| formula | case | theory | remark | distance from the N solute to the nearest Si atom [Å] | Bader charge of solute N [e] | V<sub>Voronoi</sub> of the N solute [Å^3] |
|---|---|---|---|---|---|---|
| interstitial N at the coincidence interface of tetragonal MoSi2(110) with N-terminated TiN(111) | energetically preferred site, 0.71 nm² of interface per solute atom, 4:9 surface cells matched at 0.1°, mismatch strain of 0.9% and 0.6% taken up by TiN | r²SCAN | an idealized interface, with no sites tried inside the TiN | 1.73 | -2.06 | 12.3 |